DFT results

compound & space group & method & remark & elastic constant C$_{11}$ [GPa] & elastic constant C$_{12}$ [GPa] & elastic constant C$_{13}$ [GPa] & elastic constant C$_{33}$ [GPa] & elastic constant C$_{44}$ [GPa] \\
\hline
Zn$_2$Ni$_3$Ti & P-3m1, #164 & PET-OMat-S (machine-learned potential) & - & 249.3 & 123.2 & 89.42 & 286.3 & 28.85 \\
AlCu$_6$Co & R-3m, #166 & SevenNet-l3i5 (machine-learned potential) & - & 229.9 & 115.6 & 82.29 & 251.0 & 25.43 \\
CoKCl$_3$ & P6$_3$/mmc, #194 & MACE-MPA-0 (machine-learned potential) & - & 40.06 & 16.42 & 8.94 & 42.24 & 0.08 \\
Ti$_2$CaSrF$_{12}$ & R-3m, #166 & DFT-PBEsol & doubtful: the cell is unstable against strain in DFT & 74.64 & 76.59 & 45.59 & 105.2 & 6.80 \\
AlZn$_4$Pd$_5$ & P4/mmm, #123 & PET-OMat-S (machine-learned potential) & - & 135.2 & 154.1 & 127.2 & 167.5 & 67.60 \\
SrYO2I & I4mm & DFT-HSE06 & - & 111.4 & 28.00 & 15.34 & 49.85 & -24.23 \\
Ag$_4$Pd$_5$Mg & P4/mmm, #123 & EAM (force field) & doubtful: it relaxed to a cell whose proportions differ from the given one's by over 8% & 107.8 & 128.7 & 108.1 & 111.2 & 62.35 \\
Co$_5$Ba$_5$O$_{14}$ & P-3m1, #164 & SevenNet-0 (machine-learned potential) & - & -57.35 & 183.9 & 26.51 & 130.9 & -33.36 \\